DFT results

Formula & Space group & Case & Method & Total energy per atom referenced to zero strain [meV per atom] & Average in-plane stress (tensile positive) [GPa] \\
\hline
Cs2SeCl4Br2 & I4/mmm & +1.5% biaxial strain in the (001) plane & r²SCAN & 0.832 & 0.262 \\
cesium thallium oxide (CsTlO2) & R-3m & -2.25% equibiaxial strain in (0001) & r²SCAN+D3(BJ)-ATM & 11.23 & -4.572 \\